Calculated properties

formula & system & theory & remark & result \\
\hline
HfF4(100) & ligand transfer F* + BCl3 → Cl* + BFCl2, which hands Cl to a top Hf atom (originally bonded to 6 F; already with 1 Cl in place of as many F), 1.52 nm² cell & rev-vdW-DF2//r²SCAN+rVV10 & r2SCAN+rVV10 missed its lab check on barriers; a more strongly bound state lies off this path; no saddle was found & largest cumulative energy rise from any state to a later one on the reaction and desorption pathway 0.37 eV \\
(10-14) MgCl2 surface & ligand transfer Cl* + Sn(acac)2 → acac* + SnCl(acac), which hands acac to a top Mg atom (originally bonded to 5 Cl), 1.56 nm² cell & r²SCAN+rVV10 & this method missed its lab check on barriers; a lower path may exist; a more strongly bound state lies off this path & largest cumulative energy rise from any state to a later one on the reaction and desorption pathway 1.09 eV \\
hydroxylated m-HfO2(-111) with 2.3 terminal and 2.3 bridging OH groups per nm² & reaction O-H* + O-Sn(NMe2)3* → (O)2Sn(NMe2)2* + HNMe2 (later ligand exchange; following O-H* + Sn(NMe2)4 → O-Sn(NMe2)3* + HNMe2; the grafted Sn is bonded to two O of the surface), 1.31 nm² cell & rev-vdW-DF2//r²SCAN+rVV10 & r2SCAN+rVV10 missed its lab check on barriers; other bonds change too & max(E_j − E_i) over all states i and later states j of the reaction path, including the desorbed state 1.59 eV \\
N out-diffusion at the Mo(100) surface & the most weakly bound atom of an adsorbed layer of 5.0 N atoms/nm² (4 per cell), with the others left on the surface, from its most stable site 2.15 to 4.3 Å deep to that up to 2.15 Å deep & RPBE on rescaled rev-vdW-DF2 geometries & not checked against measurements & effective barrier for the overall process, ZPE not included 1.95 eV \\
Si(100)-(2×1), with one H on each dimer atom & reaction Si-H* + Cu(hfac)2 → Si-Cu(hfac)* + Hhfac (ligand exchange on a hydrogen-ended surface), 1.18 nm² cell & HSE06-D3(BJ)//r²SCAN+rVV10 & not checked against measurements & max(E_j − E_i) over all states i and later states j of the reaction path, including the desorbed state 1.36 eV \\
N out-diffusion at the Rh(100) surface & the most weakly bound atom of an adsorbed layer of 5.2 N atoms/nm² (3 per cell), with the others left on the surface, from its most stable site up to 2.15 Å deep to that on the surface & RPBE on rescaled rev-vdW-DF2 geometries & not checked against measurements & effective barrier for the overall process, ZPE not included 0.11 eV \\
outward diffusion of C at the ferromagnetic Co(0001) surface & 2.1 C atoms/nm², from its most stable site 2.15 to 4.3 Å deep to that up to 2.15 Å deep & r²SCAN+rVV10 on rescaled rev-vdW-DF2 geometries & the same calculation in rev-vdW-DF2 missed its lab check; a lower route may have been missed & effective barrier for the overall process, ZPE not included 2.05 eV \\
Ti(0001) whose terrace holds 0.8 Br atoms per nm² & etch step *TiBr + *Br → TiBr2(g) (the Ti is an adatom, and takes Br from the terrace), 1.19 nm² cell & rev-vdW-DF2//r²SCAN+rVV10 & not checked against measurements; a higher saddle may lie on the way; a lower path may exist; its electronic state is in doubt; other bonds change too; r2SCAN+rVV10's magnetism here may be an artefact; the open-shell product is less sure & largest cumulative energy rise from any state to a later one on the reaction and desorption pathway 5.04 eV \\
inward diffusion of N at the stepped Ru(10-15) surface & 1.0 N atoms/nm², from its most stable site on the surface to that up to 2.15 Å deep & BEEF-vdW on rescaled rev-vdW-DF2 geometries & the same calculation in rev-vdW-DF2 missed its lab check & effective barrier for the overall process, ZPE not included 1.61 eV \\